Simulation summary

reactant complex of the gas-phase protolysis Cu(hfac)(cod) + HCl → Cu(cod)Cl + Hhfac, singlet; Hhfac: hexafluoroacetylacetone (enol), cod: 1,5-cyclooctadiene, hfac: hexafluoroacetylacetonate by ωB97X-D3(BJ) => length of the Cu–O bond that is cleaved in the reaction 2.01 Å, Mayer bond order (MBO) of the Cu–O bond cleaved during the reaction 0.72, length of the H–Cl bond that is cleaved in the reaction 1.30 Å, Mayer bond order (MBO) of the H–Cl bond cleaved during the reaction 0.93, Cu-Cl bond distance (bond that forms during the reaction) 4.02 Å, Mayer bond index of the Cu-Cl bond that the reaction creates 0.03